First-principles data

samarium(II) telluride (SmTe) [P63/mmc], wurtzite starting geometry | LDA | mean atomic volume 38.9 A^3/atom
S6VY, 2D slab | LDA (remark: not the ground state; doubtful) | electron work function 5.95 eV